{"formula": "tetragonal RbCuMnTe₂", "sg": "I-4m2", "xc": "r2SCAN+rVV10", "magnetic moment per atom [μB per atom]": 0.00}
{"formula": "tetragonal Cs₂CoMn₂Te₄", "sg": "P4₂22", "xc": "r2SCAN+rVV10", "magnetic moment per atom [μB per atom]": 0.00}
{"formula": "tetragonal LiNbVF₆", "sg": "P4₂nm", "xc": "r2SCAN+U", "magnetic moment per atom [μB per atom]": 0.00}
{"formula": "ThTe3", "sg": "P21/m", "xc": "r2SCAN+rVV10", "magnetic moment per atom [μB per atom]": 0.00}
{"formula": "orthorhombic Ni₂SnGe", "sg": "Pmn2₁", "xc": "r2SCAN meta-GGA", "magnetic moment per atom [μB per atom]": 0.00}
{"formula": "hexagonal ScNbMn₂Si₂", "sg": "P-62m", "xc": "r2SCAN meta-GGA", "magnetic moment per atom [μB per atom]": 0.00}
{"formula": "monoclinic FeBr₂F", "sg": "C2/c", "xc": "r2SCAN+U+rVV10", "magnetic moment per atom [μB per atom]": 0.00}
{"formula": "rhombohedral Li₃Mo₆N₈", "sg": "R-3m", "xc": "DFT (PBEsol)", "magnetic moment per atom [μB per atom]": 0.00}
{"formula": "monoclinic Rb₃CrO₄", "sg": "P2₁/m", "xc": "DFT (PBE)", "magnetic moment per atom [μB per atom]": 0.12}
{"formula": "Gd2PdN2", "sg": "I4/mmm", "xc": "r2SCAN meta-GGA", "magnetic moment per atom [μB per atom]": 2.80}
{"formula": "orthorhombic CeRhAs", "sg": "Pnma", "xc": "DFT (PBE)", "magnetic moment per atom [μB per atom]": 0.00}
{"formula": "SrZn2Ge2", "sg": "P-3m1", "xc": "r2SCAN meta-GGA", "magnetic moment per atom [μB per atom]": 0.00}
{"formula": "Ba8Mn2As2O7", "sg": "R-3m", "xc": "r2SCAN meta-GGA", "magnetic moment per atom [μB per atom]": 0.00}
{"formula": "Y5C8Cl2", "sg": "C2/m", "xc": "DFT (PBE)", "magnetic moment per atom [μB per atom]": 0.00}
{"formula": "Nb7Sn", "sg": "Im-3m", "xc": "DFT (PBE)", "magnetic moment per atom [μB per atom]": 0.00}
{"formula": "tetragonal MgMn₂Te₃", "sg": "P4/nmm", "xc": "r2SCAN+rVV10", "magnetic moment per atom [μB per atom]": 0.00}
{"formula": "Cu6IrO8Cl", "sg": "Fm-3m", "xc": "r2SCAN meta-GGA", "magnetic moment per atom [μB per atom]": 0.00}
{"formula": "Mn3Ru", "sg": "P4/mmm", "xc": "r2SCAN meta-GGA", "magnetic moment per atom [μB per atom]": 1.03}
{"formula": "rhombohedral RbNdO₂", "sg": "R-3m", "xc": "r2SCAN meta-GGA", "remark": "4f moments left out", "magnetic moment per atom [μB per atom]": 0.00}
{"formula": "monoclinic Cs₇Tl₅In₂", "sg": "Cm", "xc": "DFT (PBE)", "magnetic moment per atom [μB per atom]": 0.00}
{"formula": "cubic NaOsF₆", "sg": "Fm-3m", "xc": "r2SCAN meta-GGA", "magnetic moment per atom [μB per atom]": 0.00}
{"formula": "triclinic Sm₄Fe₃GeO₁₂", "sg": "P-1", "xc": "HSE06 hybrid DFT", "remark": "4f moments left out", "magnetic moment per atom [μB per atom]": 0.20}
{"formula": "C5H4OS2", "sg": "P21", "xc": "revPBE+D3", "magnetic moment per atom [μB per atom]": 0.00}
{"formula": "monoclinic LiAuI₄", "sg": "P2₁/c", "xc": "HSE06+D3", "magnetic moment per atom [μB per atom]": 0.00}
{"formula": "orthorhombic CdSnSeBr₂", "sg": "Pnma", "xc": "r2SCAN+rVV10", "magnetic moment per atom [μB per atom]": 0.00}
{"formula": "cubic Na₃GdO₃", "sg": "I4₁32", "xc": "r2SCAN meta-GGA", "magnetic moment per atom [μB per atom]": 0.00}
{"formula": "Zr4CoNi5Sn4", "sg": "P-42m", "xc": "DFT (PBEsol)", "magnetic moment per atom [μB per atom]": 0.00}
{"formula": "Co3Ti3SbTe3", "sg": "R3m", "xc": "r2SCAN+rVV10", "magnetic moment per atom [μB per atom]": 0.00}
{"formula": "orthorhombic PaVB₄", "sg": "Cmmm", "xc": "r2SCAN meta-GGA", "magnetic moment per atom [μB per atom]": 0.00}
{"formula": "InVF3", "sg": "R-3", "xc": "r2SCAN+U", "magnetic moment per atom [μB per atom]": 0.00}
{"formula": "ZnO", "xc": "DFT (PBE)", "magnetic moment per atom [μB per atom]": 0.00, "experiment": "ZnO (P63mc): saturation moment per atom = 0.0045 μB (298 K, defect-induced magnetism, 480 nm thick film, maximum versus thickness; bulk is diamagnetic, SQUID magnetometry)"}
{"formula": "MnAuF6", "sg": "I4/mmm", "xc": "r2SCAN meta-GGA", "magnetic moment per atom [μB per atom]": 0.00}